Calculated properties

a free-standing (-111) film of 2 cation layers cut from monoclinic (P21/c) Hf0.5Zr0.5O2, Hf and Zr in alternate planes, with 4 H2O taken up on each face per 44 Å² cell by r2SCAN+rVV10 (remark: not checked against measurements; some molecules are loosely bound and turn easily; sensitive to the arrangement of H; the k-mesh can miss a band edge) => two-surface average ionization energy (IE) 5.54 eV, mean electron affinity of the two faces 0.93 eV, computed energy gap (counting any surface states) 4.62 eV
Pca2_1 HfO2 (111) slab in vacuum (5 cation layers), polar axis along c, 4 H2O adsorbed on each surface per 45 Å² cell by r2SCAN+rVV10 (remark: not checked against measurements; some molecules are loosely bound and turn easily; sensitive to the arrangement of H; the k-mesh can miss a band edge) => ionization energy I at the face with positive polarization charge 4.29 eV, IP on the negative side of the polarization 6.04 eV, EA (positive polar face) 0.93 eV, Eea (negatively polarised face) 2.69 eV, computed energy gap (counting any surface states) 3.36 eV
a free-standing (010) film of 6 cation layers cut from polar orthorhombic (Pca21) ZrO2, polar axis c, with 1 H2O taken up on each face per 27 Å² cell by HSE06 on r2SCAN+rVV10 geometries (remark: not checked against measurements; sensitive to the arrangement of H; the k-mesh can miss a band edge) => two-surface average ionization energy (IE) 7.65 eV, mean electron affinity of the two faces 2.13 eV, computed energy gap (counting any surface states) 5.52 eV